{"compound": "54R-ZnS", "method": "r²SCAN with spin–orbit coupling", "valence spin splitting [meV]": 0.00, "conduction spin splitting [meV]": 0.00}